| Crystal | Symmetry | Functional | Volume [Å³/atom] |
|---|---|---|---|
| MgLaZn | P-62m | hybrid DFT (HSE06) | 25.8 |